compound & symmetry & system & theory & result \\
\hline
Heusler ScCu2Al & - & (110) face, 6.5 Å film & DFT (r2SCAN) & ⟨dNN⟩ 2.605 Å; film thickness t from the outermost nuclear positions 4.629 Å; minimum interatomic distance 2.576 Å \\
Pt3Sn4 & C2/m & (001) surface, 16.2 Å film & DFT (r2SCAN) & ⟨dNN⟩ 2.681 Å; film thickness t from the outermost nuclear positions 14.22 Å; minimum interatomic distance 2.619 Å \\
BaAgSb & - & (100) film, about 7 Å thick (on the ordered crystal's own axes), with Au for the outermost Ag & DFT-PBEsol & ⟨dNN⟩ 2.915 Å; thickness excluding van der Waals radii 5.392 Å; minimum distance d_min from a substitution site to any atom in the rest of the slab 2.689 Å \\
Cs2AgCuO4 & Amm2 & (010) face, 5.2 Å film & hybrid DFT (HSE06) & ⟨dNN⟩ 2.098 Å; film thickness t from the outermost nuclear positions 3.442 Å; minimum interatomic distance 1.816 Å \\
MgZn2Te3 & C2221 & (110) face, 5.9 Å film & hybrid DFT (HSE06) & ⟨dNN⟩ 2.630 Å; film thickness t from the outermost nuclear positions 4.892 Å; minimum interatomic distance 2.588 Å \\
V4Ni2P3 & - & (010) film, about 10 Å thick ({10-10} on the underlying hexagonal axes), with Nb for the outermost V & DFT-PBEsol & ⟨dNN⟩ 2.297 Å; thickness excluding van der Waals radii 9.388 Å; minimum distance d_min from a substitution site to any atom in the rest of the slab 2.513 Å \\
Nb3WC4 & R-3m & (11-20) face, 6.3 Å film & DFT (r2SCAN) & ⟨dNN⟩ 2.083 Å; film thickness t from the outermost nuclear positions 4.746 Å; minimum interatomic distance 1.998 Å \\
PbAt2 & R-3m & sheet, 2 layers & r²SCAN+rVV10 & ⟨dNN⟩ 3.313 Å; thickness excluding van der Waals radii 11.27 Å; mean layer spacing 7.324 Å \\
W5Mo4 & I4/mmm & (101) face, 11.9 Å film & DFT (r2SCAN) & ⟨dNN⟩ 2.651 Å; film thickness t from the outermost nuclear positions 10.62 Å; minimum interatomic distance 2.556 Å \\
Nb5WMn4 & P4/mmm & (101) surface, 9.0 Å film & DFT-PBEsol & ⟨dNN⟩ 2.614 Å; film thickness t from the outermost nuclear positions 8.269 Å; minimum interatomic distance 2.553 Å \\
PtNiAl2 & Fm-3m & (110) surface, 10.5 Å film & DFT (r2SCAN) & ⟨dNN⟩ 2.511 Å; film thickness t from the outermost nuclear positions 8.541 Å; minimum interatomic distance 2.435 Å \\
Al2Si2O7 & P21/c & (010) face, 14.0 Å film & hybrid DFT (HSE06) & ⟨dNN⟩ 1.653 Å; film thickness t from the outermost nuclear positions 13.11 Å; minimum interatomic distance 1.570 Å \\